Crystal & Symmetry & System & Functional & Remark & Result \\
\hline
ZnInGaO$_4$ & R3m, no. 160 & P on the In site, ordered host, 1×10²⁰ defects per cm³ in charge state +2, excluding free-carrier scattering & HSE06 (partly with r²SCAN force constants) + T-matrix and Boltzmann transport & the same calculation in r2SCAN missed its lab check on dopants that give free carriers; the defect's scattering is probably a little low; the real, disordered material conducts heat much less well & mean phonon-defect scattering rate from the force-constant change alone (0.5 THz) 0.051 ns⁻¹; mean phonon-defect scattering rate from the force-constant change alone (1 THz) 0.86 ns⁻¹; mean phonon-defect scattering rate from the force-constant change alone (1.5 THz) 4.7 ns⁻¹; mean phonon-defect scattering rate from the force-constant change alone (2 THz) 26 ns⁻¹ \\
adsorbed Fe cluster of size n = 2 on Ta(110) & - & most stable isomer lying flat on the surface & r²SCAN+rVV10 & - & shortest Fe-Fe distance within the cluster 2.57 Å; shortest distance to a surface Ta atom 2.45 Å; net Bader charge on the cluster -0.66 e; net Hirshfeld spin moment on the cluster 5.6 μB; adhesion energy against the free cluster frozen in this shape (positive if bound) 7.28 eV \\